{"compound": "gallium replacing silicon at site 1 (surrounded by 2 Ge and 2 Si) in atomic layer 3 of sample 1 of an amorphous Ti0.62(Si,Ge)0.38 contact on Si0.5Ge0.5", "method": "HSE06 with spin–orbit coupling", "segregation energy from the bulk [eV]": -0.4, "shift of the electron barrier [eV]": 0.446}
{"compound": "S-doped Ir Σ5(210) grain boundary (substitution at the loose site)", "method": "HSE06 (VASP, on a learned potential's structure, coarse mesh)", "segregation energy per defect [eV]": -2.38}
{"compound": "Sb for Si in plane 2 (site 4, with 1 Ti and 4 Si as neighbours) at a contact of amorphous Ti0.62Si0.38 on Si, sample 2", "method": "HSE06 with spin–orbit coupling", "segregation energy from the bulk [eV]": -0.7, "shift of the electron barrier [eV]": -0.274}
{"compound": "a Σ7(123) grain boundary in Ir with P in hole 2 and C in hole 3", "method": "DFT (r2SCAN)", "segregation energy per defect [eV]": -1.41, "boundary energy [J/m²]": -0.11, "excess volume [Å]": 1.19, "specific resistance [fΩ m²]": 1.033}
{"compound": "Mo Σ13(134) CSL boundary", "method": "LDA (SIESTA, unrelaxed, basis: single-ζ polarised, mesh ang: 28, reach ang: 9, transmission mesh ang: 130)", "specific resistance [fΩ m²]": 0.703}
{"compound": "O/Re(1 ML)/Ru/Re(0001) system subjected to +2% strain", "method": "BEEF-vdW (VASP, free layers: 3, k points: 12, layers: 7)", "O adsorption energy at 1/4 ML [eV]": -3.49, "O adsorption energy from 1/4 to 1/2 ML [eV]": -3.40, "O adsorption energy from 1/2 to 1 ML [eV]": -3.00}
{"compound": "Al for Si in plane 2 (site 2, with 1 Ti, 2 Ge and 2 Si as neighbours) at a contact of amorphous Ti0.50(Si,Ge)0.50 on Si0.5Ge0.5, sample 2", "method": "HSE06 (VASP, unrelaxed)", "segregation energy from the bulk [eV]": -1.03, "shift of the electron barrier [eV]": 0.357}
{"compound": "Ge hopping along O-Si⁴⁺-O at a Si(110)/SiO2 interface, model D (around 9: Si-O-Si 127° and 125°)", "method": "HSE06 (VASP, on relaxed structures, arrangements: 3, test path: True)", "migration barrier [eV]": 1.11}
{"compound": "interstitial P in the amorphous film of an a-Ti0.50Si0.50/Si contact (site 2, 3 Ti and 5 Si neighbors, sample 23)", "method": "r2SCAN (our DFT code, on VASP's structure)", "segregation energy from the bulk [eV]": 0.78, "shift of the electron barrier [eV]": 0.069}
{"compound": "oxygen on a monolayer of Mo on W(110), after 116 L of O2 at 400 K", "method": "r2SCAN (VASP, hop ceiling: 3, lattice side: 72)", "adsorption energy of the last O atoms [eV]": -3.40, "mean O adsorption energy [eV]": -4.10}
{"compound": "the insertion of CH(NH2) into FH2Si-Cl", "method": "CCSD(T) (PySCF, basis: def2-TZVPD)", "binding energy of the complex [kJ/mol]": 4.22}
{"compound": "Sb-doped a-Pt0.50Si0.50/Si contact (sample 1, dopant on Si site 1 in plane 1, with 4 Si neighbors)", "method": "r2SCAN (VASP, unrelaxed, k points: 4, spin orbit: False)", "segregation energy from the bulk [eV]": -1.00, "shift of the electron barrier [eV]": -0.333}